{"compound": "gas-phase reaction NBr2 → NBr + Br", "method": "PBE0-D3(BJ)", "N-Br bond distance to the departing ligand in the reactant complex [angstrom]": 1.841, "total WMBO to the leaving ligand": 1.19, "relaxed force constant of the bond that breaks [N/m]": 262, "net Bader charge on the leaving group in the reactant [e]": 0.21, "vertical bond dissociation energy, electronic energy only [kJ mol⁻¹]": 179}